Computed values

Si–O bond cleavage in the silicon oxynitride cluster model Si(NHSiH₃)(OSiH₃)(OH)-OSiH₃ by OH⁻ in aqueous solution, 1 M etchant, 3 more waters treated explicitly, associative channel by LC-ωPBE-D3(BJ)/SMD//B3LYP-D4 (remark: this method missed its lab check) -> G(reactant complex) − G(separated reactants) at 25 °C -5.4 kJ mol⁻¹, first transition-state free energy with respect to infinitely separated reactants (silicon–oxygen bond formation and hydrogen transfer, 25 °C) 44.4 kJ mol⁻¹, free energy ΔG of the reaction intermediate referenced to infinitely separated reactants (adduct, 25 °C) 5.9 kJ mol⁻¹, Gibbs free energy of TS2 (Si–O bond cleavage) relative to the separated reactants at 25 °C 34.2 kJ mol⁻¹, free energy of the product complex with respect to the isolated reactants at 25 °C -2.3 kJ mol⁻¹
ZrO₂ in non-crystalline form, reaction Zr-O + H2 → Zr-H + H-O of one molecule with one Zr-O bond, bond selected as typical, Zr–O distance 2.12 Å, first shell of 7 O for the attacked Zr and 3 Zr for the leaving O, Zr–O–Zr angles involving the bond 107°, 108° by r²SCAN on r²SCAN+rVV10 geometries (remark: barely checked against measurements; a learned potential made the glass; other bonds change too; probably about 0.2 eV too low, to judge by coupled cluster on molecules; the search is unsure in glasses with a metal; the attacked bond doesn't fully break) -> transition-state energy relative to the gas-phase molecule and pristine glass 2.43 eV, activation energy Ea from the lowest-energy pre-reaction state at the bond 1.08 eV
t-Hf₀.₅Zr₀.₅O₂ (100) slab in vacuum (P42/nmc, 8 cation layers), (hkl) in the 3.6 × 3.6 × 5.2 Å cell setting, Hf/Zr ordered in alternate planes, in-plane εxx = εyy = -3%, no adsorbates by r²SCAN+rVV10 (remark: not checked against measurements; the film left that phase as it relaxed, and what it became depends on the search) -> mean Bader charge of the cations in cation layer 7 from the higher-vacuum-level face 2.65 e, mean Bader charge of the cations in cation layer 8 from the higher-vacuum-level face 2.62 e
gas-phase dissociative ionization e⁻ + BaMe → Ba + CH3⁺ + 2 e⁻ by ωB97M-V//ωB97X-D3(BJ) (remark: not checked against measurements) -> reaction threshold energy from thermochemistry at 0 K 11.44 eV
bare W(110), reaction SiH(NMe2)3 → SiH(NMe2)2* + NMe2* (SiH(NMe2)3 = tris(dimethylamino)silane), 1.13 nm² cell by optB88-vdW//r²SCAN+rVV10 (remark: not checked against measurements) -> reaction energy to the adsorbed products, relative to the separated reactants -2.86 eV
Nb at the Σ17 (530)[001] symmetric tilt boundary in bcc Mo, solute swapped for a Mo atom 2.6 Å from the plane of the boundary, one per 0.87 nm² of boundary area by r2SCAN meta-GGA (remark: this method missed its lab check) -> solute binding energy relative to a substitutional site in bulk Mo, negative if bound 0.13 eV
Mo(CO) + CO dissociation channel of the isolated Mo(CO)₂ molecule by CCSD(T)//ωB97X-D3(BJ) (remark: not checked against measurements; a ground state's spin is unsure) -> bond dissociation energy at 0 K 1.74 eV
the aqueous half-reaction [MoOF5(OH)]²⁻ + H⁺ + e⁻ ⇌ [MoOF5]²⁻ + H2O by r²SCAN-D4/SMD//B3LYP-D4 with no outer waters (remark: the same calculation in ωB97M-V/SMD missed its lab check; the method's mean absolute error on like measurements is 0.26 V) -> E°_red (vs. SHE) 0.87 V
gas-phase reaction SiMe3(OEt) + HF → SiMe2F(OEt) + CH4 by PBE0-D3(BJ) -> absolute value of the TS imaginary frequency 828 1/cm, F-H distance of the breaking bond at the TS 1.231 angstrom, Si-C distance of the breaking bond at the TS 2.159 angstrom, r‡(C···H), forming 1.294 angstrom, r‡(Si···F), forming 2.046 angstrom
dissociation of TaNF₄* into TaNF₃* and F* on N-terminated ε-TaN(101̄1) by rev-vdW-DF2 (remark: this method missed its lab check) -> activation energy from the adsorbed reactant 0.25 eV
one Pt atom adsorbed on Si(111) with each topmost Si atom capped by a single H, surface reaction allowed by rev-vdW-DF2 (remark: the same calculation in r2SCAN+rVV10 missed its lab check; it reacts with the surface, and a lower structure may well be missing; the program warned about an electronic state) -> adatom adsorption energy vs. free atom, sign chosen so that positive means bound 4.48 eV
amorphous Ta2O5, one N2 molecule, at one cell's lowest site, centred 2.46 Å from the nearest atom of the undisturbed glass, closest contact N to O 2.53 Å, at rest by r²SCAN+rVV10 (remark: a learned potential made the glass) -> Bader charge q_mol of the molecule -0.05 e, intramolecular bond length 1.112 angstrom, greatest distance moved by any atom of the glass 0.31 angstrom, distortion energy of the glass matrix 0.17 eV